Formula; Symmetry; System; Functional; Remark; Formation energy [eV per atom]
Pd6Fe5Ge; Immm, no. 71; -; PET-OMat-S (machine-learned potential); -; -0.1
Mo3Co5; P4/mmm, no. 123; -; PBEsol; not the ground state; 0.1
In2Ga3P2Sb3; R3m; -; PBEsol; -; -0.1
ordered Co3Al2.5Ga1.5; Pm, no. 6; ordered Pm structure with 50% unlike-atom pairs; PBEsol; -; -0.4
VWMoMn; P42/mmc; -; LDA; doubtful: it includes the strain energy of another functional's geometry; -0.1
LaSrN; P4/nmm, no. 129; -; SevenNet-0 (machine-learned potential); doubtful: it relaxed to a cell whose proportions differ from the given one's by over 8%; -0.8
ZnCu2O3; P-3m1, no. 164; -; LDA; doubtful: it includes the strain energy of another functional's geometry; -0.9
Cr3V2; I4/mmm, no. 139; -; r²SCAN; doubtful: the reference from which the result counts may be unsound; 0.1
Ag3Ta5; C2/m, no. 12; -; WC; -; 0.4
Cu2La2Se5; P4_2/m, no. 84; -; LDA; doubtful: it includes the strain energy of another functional's geometry; -1.1
Rh3CoCu6Al2; Cm; -; r2SCAN+rVV10; doubtful: it includes the strain energy of another functional's geometry; -0.2
HgCsSbCl6; P312, no. 149; -; r²SCAN; -; -1.2